monoclinic gallium(III) oxide, Be–Ti defect pair (Be$_{\mathrm{Ga}}$–Ti$_{\mathrm{Ga}}$), charge +1, spin 1/2, on the Ga site with 4 O at a mean 1.84 Å and the Ga site with 6 O at a mean 2.00 Å, about Cs symmetry, nucleus: O with 1 Be at 1.92 Å and 2 Ga at 2.10 Å, with the most spin
functional: PBEsol on HSE06 geometries
¹⁷O A$_{iso}$: -26.6 MHz
uniaxial hyperfine constant b of the oxygen-17 nucleus (A∥ = a + 2b): -95.2 MHz
nuclear quadrupole coupling constant of ¹⁷O: -8.64 MHz
Voronoi atomic spin population ρ: 0.660 electrons